* Zn₁₅PbGe₁₆As₈P₂₄ (space group P1): r2SCANh enthalpy of formation -0.2 eV/atom
* Ti₁₆Fe₁₅Bi (space group Fm3̄m): DFT-r2SCAN enthalpy of formation -0.2 eV/atom
* Mg₇RhMo₁₆O₃₂ (space group I4̄2m): r2SCAN+U enthalpy of formation -2.1 eV/atom
* BiInO₂ (space group R3̄m): r2SCAN+rVV10 enthalpy of formation -1.4 eV/atom
* Lu₈Y₇CrO₂₄ (space group P3̄m1): r2SCAN0 enthalpy of formation -3.7 eV/atom
* AuSn3Se2 (space group P-3m1): r2SCAN+rVV10 enthalpy of formation -0.3 eV/atom
* YZnSn (space group P6₃/mmc): DFT-r2SCAN enthalpy of formation -0.7 eV/atom
* Fe₃GaSi₂ (space group P2₁2₁2₁): DFT-r2SCAN enthalpy of formation -0.2 eV/atom
* Ba₃Al₂Si₃ (space group Cmcm): DFT-r2SCAN enthalpy of formation -0.4 eV/atom
* MgHg₂S₃ (space group Imm2): r2SCAN+rVV10 enthalpy of formation -0.7 eV/atom
* Sc₂CoCuSn₂ (space group P3m1): DFT-r2SCAN enthalpy of formation -0.5 eV/atom
* VNi₁₅Al₄ (space group R3̄m): DFT-r2SCAN enthalpy of formation -0.4 eV/atom
* Fe13Co3 (space group P4/mmm): DFT-r2SCAN enthalpy of formation -0.1 eV/atom
* barium calcium tungstate (space group I4/m): DFT-r2SCAN enthalpy of formation -3.1 eV/atom
* ordered Mg₂W₀.₈₇₅Mo₀.₁₂₅O₅ (space group Fmm2): r2SCANh enthalpy of formation -2.6 eV/atom
* Ag₂CdSnTe₃Se (space group Cm): r2SCAN+rVV10 enthalpy of formation -0.3 eV/atom
* Bi₇Ga₁₆MoS₃₂ (space group I4): DFT-r2SCAN enthalpy of formation -0.7 eV/atom
* La2Cu15Zn2 (space group R-3m): DFT-r2SCAN enthalpy of formation -0.1 eV/atom
* Sc3AsTe3 (space group Pm-3m): r2SCAN+rVV10 enthalpy of formation -1.4 eV/atom
* ordered In₀.₈₇₅Ga₀.₁₂₅Sb (space group F4̄3m): HSE06+D3 enthalpy of formation -0.1 eV/atom
* Ce₂PbC₂ (space group C2/c): DFT-r2SCAN enthalpy of formation -0.5 eV/atom
* MnCrF5 (space group C2/c): r2SCAN+U enthalpy of formation -3.0 eV/atom
* MgBe15Te8S8 (space group C2): r2SCANh enthalpy of formation -0.8 eV/atom
* Zn₁₅BeO₁₆ (space group Cm): DFT (LDA) enthalpy of formation -1.8 eV/atom
* Bi16ZrTi15O56 (space group P-1): DFT-r2SCAN enthalpy of formation -2.4 eV/atom
* Ag₂CuSbO₄ (space group P1): DFT-r2SCAN enthalpy of formation -0.7 eV/atom
* Cu₂TiSe₃ (space group C2/m): r2SCAN+rVV10 enthalpy of formation -0.8 eV/atom
* Zr₈SbSi₇O₃₂ (space group I4̄): PBE0 enthalpy of formation -3.1 eV/atom
* BaCoSi₂ (space group Cmcm): DFT-r2SCAN enthalpy of formation -0.2 eV/atom
* Cu₂Mn₃O₈ (space group C2/m): r2SCAN+U enthalpy of formation -1.5 eV/atom
* Y₆TeO₁₂ (space group R3̄): r2SCAN+rVV10 enthalpy of formation -3.5 eV/atom
* CeScSi (space group I4/mmm): DFT-r2SCAN enthalpy of formation -0.7 eV/atom